Computed values

At the HSE06 hybrid DFT level, HfGe5N4O6 [Cm, monoclinic] (remark: doubtful: it includes the strain energy of another functional's geometry) shows an energy of mixing from Hf3N2O3 and Ge3N2O3 in the Cmcm structure of 75.24 meV/atom.